Compound	Case	Functional	Remark	Intensity-weighted band centre (harmonic) [cm^-1]	Harmonic vibrational frequency upon H-to-D isotopic substitution [cm^-1]
α-cristobalite SiO2(101) with a single-silanol density of 4.9 nm⁻²	band of the O-H stretch of weakly hydrogen-bonded OH bonded to Si (the lower in wavenumber of 2 such; 2 modes per cell) at the reacting site before the step O-H* + HfBr4 → O-HfBr3* + HBr, supercell cross-section 1.6 nm²	r²SCAN+rVV10	such values missed their lab check in r2SCAN+rVV10	3696	2692